Simulation summary

Task: estimate the r²SCAN+rVV10 result for a shorted FeCAP made of (001)-oriented Pca21 Hf₀.₅Zr₀.₅O₂ and Al(110) electrodes (8 cation planes thick, ordered alloy, fcc Al strained to fit the film, abrupt single-domain model, polarization counted from cubic fluorite, planes counted from the interface that the polarization points away from) (remark: not checked against measurements; the electrode is strained by up to 6.9%; an electrode reconstructed).
Answer: PDOS of cation plane 7 at the Fermi level 0.023 per eV per cation and PDOS of cation plane 8 at the Fermi level 0.23 per eV per cation